Simulation summary

crystal; system; theory; remark; result
amorphous In-Ga-Zn oxide (In:Ga:Zn = 1:1:2); "O atom (bonded to 1 In, 1 Ga and 1 Zn; 3.56 Å from the defect) at an O vacancy holding one H (charge -1; as H on metal; the missing O was bonded to 2 Ga and 1 Zn; nearest metals In at 1.8 Å, Zn at 2.1 Å, Ga at 2.7 Å, In at 3.0 Å and Ga at 3.1 Å)"; r²SCAN; "such values missed their lab check; a learned potential made the glass; it may ionize in a larger cell; metals trap two of the electrons, and in HSE06 such forms are almost never as stable as charge +1"; "electric quadrupole coupling constant C_Q of the O-17 nucleus 4.81 MHz; quadrupolar asymmetry parameter ηQ 0.46"
amorphous oxide with a metal composition of In:Ga:Zn = 2:3:1; O atom (bonded to 1 In and 2 Ga at 1.84 to 2.07 Å), defect-free, quenched sample 2; LAK on r2SCAN geometries; "such values missed their lab check; a learned potential made the glass"; electric quadrupole coupling constant C_Q of the O-17 nucleus 5.24 MHz